When one Ni atom on free-standing pristine monolayer 1H-WS2 (at the transition state for passing through) is calculated with r2SCAN+rVV10, the ΔE_def(sheet) is 3.36 eV.